Simulation summary

the reaction CH3CHC(O)CHCHCHC* + O* → CH2CHC(O)CHCHCHC* + OH* on Rh(111)
functional: harmonic transition-state theory on optB88-vdW//rev-vdW-DF2
remark: the same calculation in rev-vdW-DF2 missed its lab check on barriers; the barrier may be too low, as DFT didn't follow the whole path
log10 k_fwd (s⁻¹ per site, unit coverages) at 200 °C: 0.9
log10 k_fwd (s⁻¹ per site, unit coverages) at 300 °C: 3.0
log10 k_fwd (s⁻¹ per site, unit coverages) at 400 °C: 4.5
log10 k_b (s⁻¹ per site, unit coverages) at 300 °C: 5.1

the reaction BH3* + F* → BH2* + HF* on Ru(0001)
functional: harmonic transition-state theory on optB88-vdW//rev-vdW-DF2
remark: the same calculation in rev-vdW-DF2 missed its lab check on barriers
log10 k_fwd (s⁻¹ per site, unit coverages) at 200 °C: 2.0
log10 k_fwd (s⁻¹ per site, unit coverages) at 300 °C: 3.9
log10 k_fwd (s⁻¹ per site, unit coverages) at 400 °C: 5.3
log10 k_b (s⁻¹ per site, unit coverages) at 300 °C: 10.3

elementary step SiCH₃* + * → CH₃* + Si* on Mo(110)
functional: harmonic transition-state theory on RPBE//rev-vdW-DF2
log10(k_f/s⁻¹) at 200 °C: -3.0
log10(k_f/s⁻¹) at 300 °C: -0.4
log10(k_f/s⁻¹) at 400 °C: 1.5
log10 k_b (s⁻¹ per site, unit coverages) at 300 °C: 3.3

the reaction SiBr2CH3* → CH3* + SiBr2* on Si-terminated tetragonal MoSi2(112)
functional: harmonic transition-state theory on rev-vdW-DF2
remark: this method missed its lab check on barriers
log10(k_f/s⁻¹) at 200 °C: -4.5
log10(k_f/s⁻¹) at 300 °C: -1.4
log10(k_f/s⁻¹) at 400 °C: 0.7
log10 k_b (s⁻¹ per site, unit coverages) at 300 °C: -3.2

transfer of the cyclic CCHCHCHCH ligand from adsorbed Ir(cyclo[CCHCHCHCH])(CH₂CHCHCH₂) to the Ir(211) surface, giving Ir(CH₂CHCHCH₂)* and cyclo[CCHCHCHCH]*
functional: harmonic transition-state theory on optB88-vdW//rev-vdW-DF2
remark: the same calculation in rev-vdW-DF2 missed its lab check on barriers
log10(k_f/s⁻¹) at 200 °C: -0.2
log10(k_f/s⁻¹) at 300 °C: 2.3
log10(k_f/s⁻¹) at 400 °C: 4.0
log10 k_b (s⁻¹ per site, unit coverages) at 300 °C: 3.6

elementary step CH₂C(CH₂)NH₂* + * → CH₂C(CH₂)NH* + H* on Cu(111)
functional: harmonic transition-state theory on optB88-vdW//rev-vdW-DF2
remark: the same calculation in rev-vdW-DF2 missed its lab check on barriers
log10(k_f/s⁻¹) at 200 °C: -0.4
log10(k_f/s⁻¹) at 300 °C: 2.0
log10(k_f/s⁻¹) at 400 °C: 3.7
log10 k_b (s⁻¹ per site, unit coverages) at 300 °C: 6.7

dissociation of adsorbed CH₃CH₂C into CH₃CHC* and H* on Si-terminated NiSi₂(111)
functional: harmonic transition-state theory on rev-vdW-DF2
remark: this method missed its lab check on barriers
log10(k_f/s⁻¹) at 200 °C: 5.9
log10(k_f/s⁻¹) at 300 °C: 7.2
log10(k_f/s⁻¹) at 400 °C: 8.1
log10 k_b (s⁻¹ per site, unit coverages) at 300 °C: 6.0

ligand dissociation step Al[MeC(NiPr)2](CH₃)₂* → Al(CH₃)₂* + MeC(NiPr)2* on the Al/Co-terminated (110) facet of CoAl, iPr-amd: N,N'-diisopropylacetamidinate
functional: harmonic transition-state theory on r2SCAN+rVV10//rev-vdW-DF2
remark: the same calculation in rev-vdW-DF2 missed its lab check on barriers; the slab's lower magnetic state isn't used
log10(k_f/s⁻¹) at 200 °C: 12.3
log10(k_f/s⁻¹) at 300 °C: 12.5
log10(k_f/s⁻¹) at 400 °C: 12.7
log10 k_b (s⁻¹ per site, unit coverages) at 300 °C: 8.6
reactive sticking coefficient at 300 °C (log10): 0.0

Ta(NH₂)(ads) → Ta(NH)(ads) + H(ads) on ε-TaN(101̄1) (N termination)
functional: harmonic transition-state theory on RPBE//rev-vdW-DF2
log10(k_f/s⁻¹) at 200 °C: 4.2
log10(k_f/s⁻¹) at 300 °C: 5.8
log10(k_f/s⁻¹) at 400 °C: 7.0
log10 k_b (s⁻¹ per site, unit coverages) at 300 °C: -2.7